Simulation summary

compound & case & theory & remark & filled Kohn-Sham defect level relative to the conduction band minimum (charge 0) [eV] \\
\hline
an O vacancy in amorphous InGaZnO4 (cooled at 3 K/ps) & mean over sites & DD-PBE0 & a learned potential made the glass; may be too deep; leaves out levels buried in the valence band, so may be too shallow; some of its traps are shallow in r2SCAN, and may ionise in a larger cell & -2.31 \\